Calculated properties

aqueous conversion of [Ga(C8H4O4)(H2O)4]⁺ (octahedral, singlet, ligand bound by 2 carboxyl O) to [Ga(C8H5O4)(OH)(H2O)3]⁺ (trigonal bipyramidal, singlet, ligand bound by 1 carboxyl O, protonated at carboxyl O), balanced by liquid water; ligand, in any protonation state: phthalate by PBE0-D3(BJ)/SMD//B3LYP-D4 with no outer waters (remark: not checked against measurements) → standard Gibbs energy change at 25 °C 7.0 kJ/mol
aqueous conversion of [Sb(C2H3O2)2(OH)(H2O)] (seesaw, singlet, ligand bound by 2 carboxyl O) to [Sb(C2H3O2)2(OH)] (square pyramidal, singlet, ligand bound by 4 carboxyl O), balanced by liquid water; ligand, in any protonation state: acetate by ωB97M-V/SMD//B3LYP-D4 with 12 explicit outer waters and a learned potential's vibrations (remark: not checked against measurements; unsure by about 10 kJ/mol) → standard Gibbs energy change at 25 °C 2.0 kJ/mol
the aqueous conversion of [CeF4(H2O)3]⁻ (distorted capped trigonal prismatic, doublet) to [CeF4(H2O)]⁻ (trigonal bipyramidal, doublet), balanced by liquid water by PBE0-D3(BJ)/SMD//B3LYP-D4 with no outer waters (remark: not checked against measurements) → standard Gibbs energy change at 25 °C -22.5 kJ/mol
the aqueous conversion of [Mn(C2H8N2)(OH)(H2O)2]⁺ (distorted trigonal bipyramidal, sextet, ligand bound by 2 amine N) to [Mn(C2H8N2)(OH)(H2O)4]⁺ (octahedral, sextet, ligand bound by 1 amine N), balanced by liquid water; ligand, in any protonation state: ethylenediamine by LC-ωPBE-D3(BJ)/SMD//B3LYP-D4 with no outer waters (remark: not checked against measurements) → standard Gibbs energy change at 25 °C 34.4 kJ/mol
the aqueous conversion of [Hf(C4H3O5)(OH)(H2O)3] (distorted capped octahedral, singlet, ligand bound by 1 alcohol O and 2 carboxyl O) to [Hf(C4H4O5)(OH)2(H2O)2] (pentagonal bipyramidal, singlet, ligand bound by 1 alcohol OH and 2 carboxyl O, protonated at coordinated alcohol O), balanced by liquid water; ligand, in any protonation state: L-malate by ωB97M-V/SMD//B3LYP-D4 with no outer waters (remark: not checked against measurements) → standard Gibbs energy change at 25 °C -3.9 kJ/mol
aqueous conversion of [Bi(C6H4O7)(H2O)3]⁻ (distorted pentagonal pyramidal, singlet, ligand bound by 1 alcohol O and 2 carboxyl O) to [Bi(C6H4O7)(H2O)4]⁻ (pentagonal bipyramidal, singlet, ligand bound by 1 alcohol O and 2 carboxyl O), balanced by liquid water; ligand, in any protonation state: citrate by r2SCAN-D4/SMD//B3LYP-D4 with no outer waters (remark: not checked against measurements) → standard Gibbs energy change at 25 °C 8.1 kJ/mol
aqueous conversion of [In(C6H18N4)(H2O)2]³⁺ (distorted octahedral, singlet, ligand bound by 4 amine N) to [In(C6H19N4)(OH)(H2O)2]³⁺ (octahedral, singlet, ligand bound by 3 amine N, protonated at amine N), balanced by liquid water; ligand, in any protonation state: triethylenetetramine by r2SCAN-D4/SMD//B3LYP-D4 with no outer waters (remark: not checked against measurements) → standard Gibbs energy change at 25 °C 2.5 kJ/mol
aqueous conversion of [Ca(C2O4)(OH)(H2O)6]⁻ (distorted dodecahedral, singlet, ligand bound by 1 carboxyl O) to [Ca(C2O4)(OH)(H2O)4]⁻ (capped trigonal prismatic, singlet, ligand bound by 2 carboxyl O), balanced by liquid water; ligand, in any protonation state: oxalate by PBE0-D3(BJ)/SMD//B3LYP-D4 with no outer waters (remark: not checked against measurements) → standard Gibbs energy change at 25 °C -23.2 kJ/mol